Simulation summary

FrCs4HBr4 (I4/m) | DFT-r2SCAN | lowest optical phonon at the zone centre (negative if imaginary): 10.62 cm⁻¹